Task: estimate the DFT-PBEsol result for In-site Cd (CdIn) (site 4 of 4) in Ga2In4As3Sb3 (P3m1, no. 156) (substitution level 1/12).
Answer: calculated ε(lowest unoccupied) − ε(highest occupied) 0.000 eV

Q: What does DFT-HSE06 give for CuBaN (P4_2/mmc, no. 131)?
A: The calculated largest gap near E_F is 0.279 eV and the calculated ε(lowest unoccupied) − ε(highest occupied) is 0.279 eV.

Task: estimate the DFT-PBEsol result for AgCoTi4 (P4/mmm, no. 123).
Answer: frequency of the lowest Γ-point optical mode (negative values denote imaginary frequencies) 96.02 cm⁻¹

Q: What does r²SCAN+SOC give for a substitutional Ta atom (TaRu) in hcp Ru (P6_3/mmc, no. 194) (substitution level 1/36) (remark: doubtful: it includes the strain energy of another functional's geometry)?
A: The ΔE_sub is -0.73 eV.

Q: What does r²SCAN+D3(BJ) give for VMoSe3Te (Imm2)?
A: The formation energy per atom is -0.67 eV/atom.

Task: estimate the DFT-PBEsol result for Gd2Cl3 (C2/m, no. 12).
Answer: calculated ε(lowest unoccupied) − ε(highest occupied) 0.081 eV

Q: What does DFT-PBEsol give for Rh4P4SeS3 (R3, no. 146)?
A: The volume is 15.2 Å³/atom.

Q: What does DFT-PBEsol give for Nb2Pt2Ag3Pd5 (Cm)?
A: The density of states N(E) averaged over approximately E_F ± 0.4 eV is 0.481 states/eV per atom, the G_Hill is 79.23 GPa, the modulus of elasticity (Hill average) is 209.5 GPa, the highest Gamma-point phonon wavenumber of the calculated cell is 212.9 cm⁻¹, the ΔE_mix vs. Cmmm NbPtPd4 and Cmmm NbPtAg4 is -42.00 meV per atom and the ν_H is 0.322.

Task: estimate the DFT-PBEsol result for NiRhP (P31m, no. 157).
Answer: density of states N(E) averaged over approximately E_F ± 0.4 eV 0.472 states/eV per atom

Task: estimate the r²SCAN+rVV10 result for Ge-site Mo (MoGe) in inverse Heusler CoFe2Ge (Mo doping level: 12.5%).
Answer: density of states N(E) averaged over approximately E_F ± 0.4 eV 0.564 states/eV per atom, degree of spin polarisation around E_F -29.36 %, M_tot per cell 46.03 μ_B and largest local spin magnetic moment μ_spin 2.944 μ_B

Q: What does DFT-PBEsol give for MnTlCl3(001) (Pnma, no. 62) (21.7 Å thick layer)?
A: The E_vac − E_CBM is 3.74 eV.

Task: estimate the TM result for hexagonal PdTe(10-10) (14.4 Å thick layer).
Answer: calculated band gap E_g 0.00 eV
Experiment gives bulk PdTe (NiAs type, P63/mmc) a band gap of 0 eV (a metal, no gap).

Task: estimate the DFT-PBEsol result for a (100)-oriented slab of NbTa6 (t_film ≈ 10 Å, surface ∥ parent {210}_cubic).
Answer: calculated band gap E_g 0.00 eV

Q: What does PET-OMat-S (machine-learned potential) give for Sc2GeTe4 (I-4m2, no. 119) (remark: without LO-TO splitting)?
A: The highest phonon wavenumber at q = 0 (without LO–TO splitting) is 217 cm⁻¹.

Q: What does MACE-MPA-0 (machine-learned potential) give for a neutral Ge-on-Ni antisite (GeNi) (next to 4 Ge and 8 Ni) in Ni6FeGe (P4/mmm, no. 123) (32-atom supercell, referenced to the pure elements)?
A: The energy of formation is 0.73 eV.

Task: estimate the r²SCAN+D4 result for P substituting for S (1-fold site) in BiSbOS2 (P4/nmm) (25% P) (remark: doubtful: the moment doesn't fit the electron count, so bands are partly filled on this k-mesh).
Answer: M_tot per cell 0.673 μ_B and largest local spin magnetic moment μ_spin 0.302 μ_B